First-principles data

Calculations on tetragonal TaV4Ru5 (P4/mmm) with DFT (r2SCAN) yield an unscreened Drude plasma energy of 4.28 eV, a lowest unscreened intraband plasma energy over electric-field directions of 2.54 eV, an energy of the lowest plasmon mode of 10.60 eV, a solar absorptivity of the opaque material of 37 %, a visible light transmission (VLT) through a 10 nm film of 10 % and a spectral extent of optical hyperbolicity of 0.00 eV.

Calculations on Sc2Ni3Si (R-3m) with DFT (r2SCAN) yield an unscreened Drude plasma energy of 4.51 eV, a lowest unscreened intraband plasma energy over electric-field directions of 3.67 eV, an energy of the lowest plasmon mode of 16.83 eV, a plasmonic quality factor −ε1/ε2 at 633 nm of 0.32, a solar absorptivity of the opaque material of 39 % and a visible light transmission (VLT) through a 10 nm film of 30 %.

Calculations on Zr3InN (Cmcm) with DFT (r2SCAN) yield an unscreened Drude plasma energy of 3.56 eV, a lowest unscreened intraband plasma energy over electric-field directions of 2.06 eV, an energy of the lowest plasmon mode of 15.13 eV, a solar absorptivity of the opaque material of 48 %, a visible light transmission (VLT) through a 10 nm film of 26 % and a spectral extent of optical hyperbolicity of 0.00 eV.

With DFT (r2SCAN), we obtain for tetragonal Y5Ni2Te (I4/mcm) an unscreened Drude plasma energy of 2.08 eV, an energy of the lowest plasmon mode of 13.67 eV, a plasmonic quality factor −ε1/ε2 at 633 nm of 0.02, a solar absorptivity of the opaque material of 45 %, a visible light transmission (VLT) through a 10 nm film of 30 % and a spectral extent of optical hyperbolicity of 0.00 eV.

Calculations on La5Bi4Te (Immm) with r2SCAN+rVV10 yield an unscreened Drude plasma energy of 2.68 eV, a lowest unscreened intraband plasma energy over electric-field directions of 2.60 eV, an energy of the lowest plasmon mode of 0.75 eV, a width Δ(ħω) of the transparency band above the plasmon of 0.29 eV, a solar absorptivity of the opaque material of 64 % and a visible light transmission (VLT) through a 10 nm film of 37 %.

With DFT (r2SCAN), we obtain for tetragonal MoNi4 (I4/m) an unscreened Drude plasma energy of 3.28 eV, a lowest unscreened intraband plasma energy over electric-field directions of 3.02 eV, an energy of the lowest plasmon mode of 12.60 eV, a solar absorptivity of the opaque material of 34 %, a visible light transmission (VLT) through a 10 nm film of 8 % and a spectral extent of optical hyperbolicity of 0.00 eV.

Calculations on tetragonal TaNbSi2As2 (P4mm) with DFT (r2SCAN) yield an unscreened Drude plasma energy of 2.47 eV, an energy of the lowest plasmon mode of 20.50 eV, a solar absorptivity of the opaque material of 51 %, a visible light transmission (VLT) through a 10 nm film of 21 %, a spectral extent of optical hyperbolicity of 0.00 eV and a mean imaginary dielectric constant ε₂ due to interband transitions at wavelengths of 800 to 2500 nm of 19.

Calculations on BaPt2Sb2 (C2/m) with r2SCAN+rVV10 yield an unscreened Drude plasma energy of 3.80 eV, a lowest unscreened intraband plasma energy over electric-field directions of 3.08 eV, an energy of the lowest plasmon mode of 11.96 eV, a solar absorptivity of the opaque material of 51 %, a visible light transmission (VLT) through a 10 nm film of 36 % and a spectral extent of optical hyperbolicity of 0.00 eV.